Relaxed structures from a DFT study of the etch step (*Si)2(*SiH)Si(NH2) + HCl(g) → (*Si)2(*SiH)SiCl + NH3(g) (HCl replacing NH2) on Si(100)-(2×1), with one NH2 and one H on each dimer, and every NH2 on the same side of the row

They can include metastable forms, forms that only their symmetry keeps from distorting, and reference structures, such as a clean host or a free molecule. Many lattices were held, and may come from another functional. Learned potentials proposed many of the starting structures, and made any amorphous part.

A slab (1 Cl, 29 H, 4 N and 56 Si atoms), relaxed in r2SCAN+rVV10 with the first 32 atoms held:
90
Lattice="10.8715 0 0 0 10.8715 0 0 0 27.5" pbc="T T F"
H 0.806 0.806 6.005
H 6.239 0.804 6
H 1.912 1.912 6.005
H 7.35 1.914 6
H 3.524 3.524 6.005
H 8.957 3.522 6
H 4.63 4.63 6.005
H 10.068 4.632 6
H 0.804 6.239 6
H 6.242 6.242 6.005
H 7.348 7.348 6.005
H 1.914 7.35 6
H 3.522 8.957 6
H 8.959 8.959 6.005
H 4.632 10.068 6
H 10.066 10.066 6.005
Si 0 0 6.928
Si 5.436 0 6.928
Si 2.718 2.718 6.928
Si 8.154 2.718 6.928
Si 0 5.436 6.928
Si 5.436 5.436 6.928
Si 2.718 8.154 6.928
Si 8.154 8.154 6.928
Si 4.077 1.359 8.287
Si 9.513 1.359 8.287
Si 1.359 4.077 8.287
Si 6.795 4.077 8.287
Si 4.077 6.795 8.287
Si 9.513 6.795 8.287
Si 1.359 9.513 8.287
Si 6.795 9.513 8.287
Si 8.131 0.026 9.643
Si 5.464 2.698 9.642
Si 10.842 2.742 9.638
Si 8.167 5.416 9.644
Si 2.699 5.46 9.643
Si 0.024 8.137 9.642
Si 5.414 8.171 9.643
Si 2.744 10.838 9.638
Si 1.35 1.346 10.894
Si 4.092 4.088 10.917
Si 6.789 6.794 10.931
Si 9.512 9.517 10.918
Si 6.797 1.364 11.083
Si 9.498 4.073 11.075
Si 1.366 6.803 11.075
Si 4.079 9.503 11.081
Si 0 0.005 12.239
Si 2.733 2.69 12.181
Si 8.16 8.153 12.231
Si 5.439 5.435 12.273
Si 10.857 5.449 12.445
Si 8.149 2.723 12.499
Si 2.726 8.145 12.496
Si 5.448 10.856 12.465
Si 1.42 3.982 13.622
Si 9.595 1.297 13.741
Si 4.009 1.419 13.683
Si 9.424 6.853 13.719
Si 6.883 9.44 13.717
Si 1.286 9.587 13.723
Si 6.731 4.158 13.773
Si 4.176 6.746 13.781
Si 3.223 4.863 14.826
Si 2.226 0.509 14.923
Si 0.547 2.238 14.936
Si 4.932 3.176 14.943
Si 10.362 8.648 14.92
Si 7.646 5.961 14.992
Si 5.957 7.709 15.026
Si 8.675 10.377 14.97
H 2.598 0.16 16.328
H 5.219 2.723 16.33
H 8.138 5.583 16.347
H 10.74 8.274 16.322
N 5.509 8.389 16.536
N 0.341 2.858 16.577
N 2.587 5.15 16.557
H 2.056 6.015 16.649
N 8.414 10.853 16.62
H 10.437 3.508 16.679
H 7.865 0.808 16.817
H 1.977 4.368 16.845
H 5.845 9.302 16.799
H 3.479 5.228 17.168
H 0.224 2.14 17.286
H 5.379 7.75 17.316
H 8.245 10.142 17.319
Cl 5.31 5.407 17.59

A slab (1 Cl, 29 H, 4 N and 56 Si atoms), relaxed in r2SCAN+rVV10 with the first 32 atoms held:
90
Lattice="10.8715 0 0 0 10.8715 0 0 0 27.5" pbc="T T F"
H 0.806 0.806 6.005
H 6.239 0.804 6
H 1.912 1.912 6.005
H 7.35 1.914 6
H 3.524 3.524 6.005
H 8.957 3.522 6
H 4.63 4.63 6.005
H 10.068 4.632 6
H 0.804 6.239 6
H 6.242 6.242 6.005
H 7.348 7.348 6.005
H 1.914 7.35 6
H 3.522 8.957 6
H 8.959 8.959 6.005
H 4.632 10.068 6
H 10.066 10.066 6.005
Si 0 0 6.928
Si 5.436 0 6.928
Si 2.718 2.718 6.928
Si 8.154 2.718 6.928
Si 0 5.436 6.928
Si 5.436 5.436 6.928
Si 2.718 8.154 6.928
Si 8.154 8.154 6.928
Si 4.077 1.359 8.287
Si 9.513 1.359 8.287
Si 1.359 4.077 8.287
Si 6.795 4.077 8.287
Si 4.077 6.795 8.287
Si 9.513 6.795 8.287
Si 1.359 9.513 8.287
Si 6.795 9.513 8.287
Si 8.134 0.023 9.64
Si 5.457 2.704 9.638
Si 10.851 2.736 9.644
Si 8.174 5.407 9.64
Si 2.695 5.465 9.642
Si 0.031 8.135 9.64
Si 5.409 8.175 9.642
Si 2.732 10.845 9.645
Si 1.346 1.347 10.927
Si 4.08 4.088 10.916
Si 6.781 6.779 10.912
Si 9.535 9.529 10.913
Si 6.794 1.364 11.066
Si 9.514 4.074 11.077
Si 1.374 6.813 11.083
Si 4.054 9.493 11.081
Si 2.729 2.708 12.208
Si 8.185 8.128 12.18
Si 5.409 5.455 12.264
Si 0.007 10.861 12.282
Si 5.415 0.001 12.436
Si 8.159 2.705 12.474
Si 0.021 5.439 12.453
Si 2.711 8.157 12.534
Si 6.886 9.445 13.61
Si 3.989 1.409 13.704
Si 1.454 4.009 13.674
Si 6.719 4.132 13.698
Si 9.472 6.872 13.696
Si 9.574 1.292 13.76
Si 4.107 6.709 13.818
Si 1.295 9.594 13.805
Si 6.03 7.622 14.804
Si 0.486 2.292 14.942
Si 4.94 3.184 14.906
Si 7.695 5.909 14.886
Si 8.614 10.331 14.928
Si 2.183 0.565 14.962
Si 3.214 4.857 15.008
Si 10.346 8.657 14.962
H 5.323 2.801 16.307
H 8 5.619 16.323
H 2.572 0.313 16.376
H 10.61 8.278 16.381
N 0.048 2.962 16.48
Cl 2.844 8.289 16.52
N 5.802 8.224 16.567
N 7.954 10.534 16.566
H 7.385 0.497 16.685
N 2.733 5.064 16.667
H 4.758 8.446 16.687
H 6.415 9.04 16.741
H 0.7 3.649 16.851
H 2.559 6.04 16.922
H 10.588 2.353 17.215
H 6.028 7.507 17.253
H 8.645 10.525 17.31
H 3.339 4.637 17.356

A slab (1 Cl, 29 H, 4 N and 56 Si atoms), relaxed in r2SCAN+rVV10 with the first 32 atoms held:
90
Lattice="10.8715 0 0 0 10.8715 0 0 0 27.5" pbc="T T F"
H 0.806 0.806 6.005
H 6.239 0.804 6
H 1.912 1.912 6.005
H 7.35 1.914 6
H 3.524 3.524 6.005
H 8.957 3.522 6
H 4.63 4.63 6.005
H 10.068 4.632 6
H 0.804 6.239 6
H 6.242 6.242 6.005
H 7.348 7.348 6.005
H 1.914 7.35 6
H 3.522 8.957 6
H 8.959 8.959 6.005
H 4.632 10.068 6
H 10.066 10.066 6.005
Si 0 0 6.928
Si 5.436 0 6.928
Si 2.718 2.718 6.928
Si 8.154 2.718 6.928
Si 0 5.436 6.928
Si 5.436 5.436 6.928
Si 2.718 8.154 6.928
Si 8.154 8.154 6.928
Si 4.077 1.359 8.287
Si 9.513 1.359 8.287
Si 1.359 4.077 8.287
Si 6.795 4.077 8.287
Si 4.077 6.795 8.287
Si 9.513 6.795 8.287
Si 1.359 9.513 8.287
Si 6.795 9.513 8.287
Si 8.134 0.022 9.64
Si 5.458 2.704 9.639
Si 10.851 2.736 9.644
Si 8.174 5.407 9.641
Si 2.695 5.465 9.642
Si 0.031 8.136 9.639
Si 5.409 8.175 9.643
Si 2.732 10.846 9.645
Si 1.347 1.346 10.929
Si 4.08 4.087 10.915
Si 6.78 6.779 10.914
Si 9.534 9.528 10.913
Si 6.795 1.364 11.066
Si 9.516 4.075 11.078
Si 1.375 6.815 11.082
Si 4.055 9.494 11.081
Si 2.73 2.708 12.209
Si 8.184 8.129 12.181
Si 5.408 5.453 12.266
Si 0.007 10.86 12.283
Si 5.416 0.001 12.437
Si 8.161 2.704 12.475
Si 0.022 5.441 12.453
Si 2.712 8.157 12.533
Si 6.887 9.444 13.613
Si 3.988 1.409 13.706
Si 1.455 4.01 13.673
Si 6.718 4.128 13.7
Si 9.471 6.872 13.696
Si 9.576 1.292 13.761
Si 4.106 6.708 13.817
Si 1.295 9.592 13.804
Si 6.028 7.621 14.804
Si 0.49 2.293 14.943
Si 4.937 3.183 14.911
Si 7.694 5.907 14.885
Si 8.616 10.33 14.93
Si 2.183 0.561 14.962
Si 3.213 4.86 15.011
Si 10.347 8.655 14.963
H 5.324 2.802 16.312
H 8.002 5.617 16.322
H 2.575 0.307 16.375
H 10.613 8.273 16.38
N 0.048 2.962 16.48
Cl 2.845 8.292 16.544
N 5.803 8.223 16.567
N 7.954 10.534 16.566
H 7.381 0.494 16.683
N 2.727 5.073 16.667
H 4.757 8.443 16.692
H 6.415 9.039 16.741
H 0.692 3.654 16.855
H 2.554 6.051 16.918
H 10.582 2.353 17.212
H 6.033 7.506 17.252
H 8.644 10.528 17.311
H 3.326 4.646 17.362
